{"compound": "orthorhombic Pca2_1 HfO2 with La and Ce on 12.5% and 6.25% of the cation sites and compensating V_O on 3.12% of the O sites", "system": "stress-free, one quasi-random Hf26La4Ce2O62 cell", "method": "HSE", "remark": "not checked against measurements; the polar phase is strongly distorted", "orientationally averaged ε∞": 4.43}
{"compound": "monoclinic (P21/c) HfO2 with Sc on 6.25% of the cation sites and W on 3.12% of the cation sites", "system": "stress-free, one quasi-random Hf29Sc2WO64 cell", "method": "DFT-LDA", "remark": "not checked against measurements", "orientationally averaged ε∞": 5.09}
{"compound": "orthorhombic Pca2_1 Hf0.5Zr0.5O2 with Ga and Sc on 6.25% and 6.25% of the cation sites and compensating V_O on 3.12% of the O sites", "system": "stress-free, one quasi-random Hf14Zr14Ga2Sc2O62 cell", "method": "r²SCAN+rVV10", "remark": "not checked against measurements; a more distorted form of the stress-free polar phase is lower", "orientationally averaged ε∞": 4.77}
{"compound": "tetragonal (P42/nmc) HfO2 with La on 6.25% of the cation sites and compensating vacancies on 1.56% of the O sites", "system": "stress-free, one quasi-random Hf30La2O63 cell", "method": "HSE", "remark": "not checked against measurements; the tetragonal cell is distorted, and is tetragonal only on average", "orientationally averaged ε∞": 4.41}
{"compound": "t-phase Hf0.5Zr0.5O2 (P42/nmc) with 3.12% Mg (cation-site basis) and 1.56% compensating O vacancies (O-site basis)", "system": "clamped to the polar phase's (001) plane at -2% biaxial strain, in its own lowest orientation, one quasi-random Zr16Hf15MgO63 cell", "method": "r²SCAN+rVV10", "remark": "not checked against measurements", "orientationally averaged ε∞": 4.87}
{"compound": "t-phase ZrO2 (space group P42/nmc)", "system": "clamped to the polar phase's (111) plane at -3% biaxial strain, in its own lowest orientation", "method": "r²SCAN", "remark": "not checked against measurements; the tetragonal cell is distorted, and is tetragonal only on average", "orientationally averaged ε∞": 4.81}
{"compound": "polar orthorhombic (Pca21) ZrO2 with Y on 3.12% of the cation sites and Nb on 3.12% of the cation sites", "system": "stress-free, one quasi-random Zr30YNbO64 cell", "method": "r²SCAN", "remark": "not checked against measurements", "orientationally averaged ε∞": 5.05}
{"compound": "t-phase Hf0.5Zr0.5O2 (P42/nmc) with 3.12% Pb (cation-site basis) and 1.56% compensating O vacancies (O-site basis)", "system": "stress-free, one quasi-random Zr16Hf15PbO63 cell", "method": "r²SCAN", "remark": "not checked against measurements; the tetragonal cell is distorted, and is tetragonal only on average; the cell is held, and may deform if free", "orientationally averaged ε∞": 4.93}
{"compound": "Er-doped m-ZrO2 (P21/c), 12.5 cat% Er, with 3.12% compensating O vacancies", "system": "stress-free, one quasi-random Zr28Er4O62 cell", "method": "GGA-PBEsol", "remark": "not checked against measurements", "orientationally averaged ε∞": 5.11}
{"compound": "Ni-doped m-HfO2 (P21/c), 3.12 cat% Ni, with 1.56% compensating O vacancies", "system": "stress-free, one quasi-random Hf31NiO63 cell", "method": "r²SCAN+rVV10", "remark": "not checked against measurements", "orientationally averaged ε∞": 4.57}
{"compound": "t-phase Hf0.5Zr0.5O2 (P42/nmc) with 12.5% Lu (cation-site basis) and 3.12% compensating O vacancies (O-site basis)", "system": "stress-free, one quasi-random Hf14Zr14Lu4O62 cell", "method": "r²SCAN+rVV10", "remark": "not checked against measurements", "orientationally averaged ε∞": 4.82}
{"compound": "tetragonal HfO2:La,Ta (P42/nmc, 6.25% La and 6.25% Ta relative to all cations)", "system": "clamped to the polar phase's (001) plane at -2% biaxial strain, in its own lowest orientation, one quasi-random Hf28La2Ta2O64 cell", "method": "r²SCAN+rVV10", "remark": "not checked against measurements; the tetragonal cell is distorted, and is tetragonal only on average", "orientationally averaged ε∞": 4.72}
{"compound": "m-Hf0.5Zr0.5O2 (space group P21/c) with substitutional V at 6.25% of cation sites and N at 3.12% of anion sites", "system": "stress-free, one quasi-random Hf15Zr15V2O62N2 cell", "method": "HSE", "remark": "not checked against measurements", "orientationally averaged ε∞": 4.53}
{"compound": "monoclinic (P21/c) ZrO2 with Y on 6.25% and Ce on 3.12% of cation sites and compensating vacancies on 1.56% of O sites", "system": "stress-free, one quasi-random Zr29Y2CeO63 cell", "method": "r²SCAN+rVV10", "remark": "not checked against measurements", "orientationally averaged ε∞": 4.88}
{"compound": "t-phase ZrO2 (P42/nmc) with 3.12% Mg (cation-site basis) and 1.56% compensating O vacancies (O-site basis)", "system": "clamped to the polar phase's (111) plane at -1% biaxial strain, in its own lowest orientation, one quasi-random Zr31MgO63 cell", "method": "r²SCAN+rVV10", "remark": "not checked against measurements", "orientationally averaged ε∞": 5.03}
{"compound": "monoclinic (P21/c) ZrO2 with La on 6.25% and Gd on 6.25% of cation sites and compensating vacancies on 3.12% of O sites", "system": "stress-free, one quasi-random Zr28La2Gd2O62 cell", "method": "r²SCAN", "remark": "not checked against measurements", "orientationally averaged ε∞": 4.74}
{"compound": "t-phase Hf0.5Zr0.5O2 (P42/nmc) with 6.25% Er (cation-site basis) and 1.56% compensating O vacancies (O-site basis)", "system": "stress-free, one quasi-random Hf15Zr15Er2O63 cell", "method": "r²SCAN+rVV10", "remark": "not checked against measurements", "orientationally averaged ε∞": 4.89}
{"compound": "tetragonal ZrO2:La,Ta (P42/nmc, 3.12% La and 3.12% Ta relative to all cations)", "system": "stress-free, one quasi-random Zr30LaTaO64 cell", "method": "HSE", "remark": "not checked against measurements", "orientationally averaged ε∞": 4.72}
{"compound": "monoclinic (P21/c) HfO2 with La on 6.25% and Si on 3.12% of cation sites and compensating vacancies on 1.56% of O sites", "system": "stress-free, one quasi-random Hf29La2SiO63 cell", "method": "r²SCAN+rVV10", "remark": "not checked against measurements", "orientationally averaged ε∞": 4.48}
{"compound": "tetragonal (P42/nmc) Hf0.5Zr0.5O2 with Mn on 3.12% of the cation sites and compensating vacancies on 1.56% of the O sites", "system": "stress-free, one quasi-random Zr16Hf15MnO63 cell", "method": "HSE", "remark": "not checked against measurements", "orientationally averaged ε∞": 4.57}
{"compound": "Ni-doped m-Hf0.5Zr0.5O2 (P21/c), 9.38 cat% Ni, with 4.69% compensating O vacancies", "system": "stress-free, one quasi-random Zr15Hf14Ni3O61 cell", "method": "r²SCAN", "remark": "not checked against measurements", "orientationally averaged ε∞": 4.64}
{"compound": "monoclinic ZrO2 (P21/c) alloyed with Si at 6.25% of the metal sites", "system": "clamped to the polar phase's (111) plane at -1% biaxial strain, in its own lowest orientation, one quasi-random Zr30Si2O64 cell", "method": "r²SCAN+rVV10", "remark": "not checked against measurements; the monoclinic phase is strongly distorted", "orientationally averaged ε∞": 4.77}
{"compound": "monoclinic (P21/c) Hf0.5Zr0.5O2 with Se on 3.12% of the anion sites", "system": "stress-free, one quasi-random Hf16Zr16O62Se2 cell", "method": "GGA-PBEsol", "remark": "not checked against measurements", "orientationally averaged ε∞": 5.54}
{"compound": "t-phase HfO2 (space group P42/nmc)", "system": "clamped to the polar phase's (111) plane at +1% biaxial strain, in its own lowest orientation", "method": "GGA-PBEsol", "remark": "not checked against measurements", "orientationally averaged ε∞": 5.16}
{"compound": "Sc,Nb-codoped polar orthorhombic HfO2 (Pca2₁) with 12.5% Sc and 12.5% Nb on the cation sites", "system": "stress-free, one quasi-random Hf24Sc4Nb4O64 cell", "method": "r²SCAN", "remark": "not checked against measurements", "orientationally averaged ε∞": 4.94}
{"compound": "tetragonal (P42/nmc) Hf0.5Zr0.5O2 with N on 3.12% of the anion sites and compensating vacancies on 1.56% of the O sites", "system": "clamped to the polar phase's (001) plane at 0% biaxial strain, in its own lowest orientation, one quasi-random Hf16Zr16O61N2 cell", "method": "DFT-LDA", "remark": "not checked against measurements", "orientationally averaged ε∞": 5.46}
{"compound": "tetragonal (P42/nmc) Hf0.5Zr0.5O2 with Dy on 18.8% of the cation sites and compensating vacancies on 4.69% of the O sites", "system": "stress-free, one quasi-random Hf13Zr13Dy6O61 cell", "method": "r²SCAN", "remark": "not checked against measurements; the tetragonal cell is distorted, and is tetragonal only on average; nearer to cubic than to tetragonal", "orientationally averaged ε∞": 4.73}
{"compound": "t-phase Hf0.5Zr0.5O2 (P42/nmc) with 6.25% Sc (cation-site basis) and 1.56% compensating O vacancies (O-site basis)", "system": "clamped to the polar phase's (001) plane at -3% biaxial strain, in its own lowest orientation, one quasi-random Hf15Zr15Sc2O63 cell", "method": "r²SCAN", "remark": "not checked against measurements", "orientationally averaged ε∞": 4.88}
{"compound": "monoclinic (P21/c) ZrO2 with Cd on 3.12% of the cation sites and compensating vacancies on 1.56% of the O sites", "system": "stress-free, one quasi-random Zr31CdO63 cell", "method": "r²SCAN+rVV10", "remark": "not checked against measurements", "orientationally averaged ε∞": 4.85}
{"compound": "t-phase ZrO2 (P42/nmc) with 18.8% Tm (cation-site basis) and 4.69% compensating O vacancies (O-site basis)", "system": "stress-free, one quasi-random Zr26Tm6O61 cell", "method": "DFT-LDA", "remark": "not checked against measurements; the tetragonal cell is distorted, and is tetragonal only on average; nearer to cubic than to tetragonal", "orientationally averaged ε∞": 5.32}
{"compound": "cerium-doped Hf0.5Zr0.5O2 in the polar Pca2_1 phase, Ce on 18.8% of cation sites", "system": "stress-free, one quasi-random Hf13Zr13Ce6O64 cell", "method": "HSE", "remark": "not checked against measurements", "orientationally averaged ε∞": 4.75}
{"compound": "tetragonal ZrO2:Sc,Nb (P42/nmc, 3.12% Sc and 3.12% Nb relative to all cations)", "system": "stress-free, one quasi-random Zr30ScNbO64 cell", "method": "r²SCAN+rVV10", "remark": "not checked against measurements", "orientationally averaged ε∞": 5.13}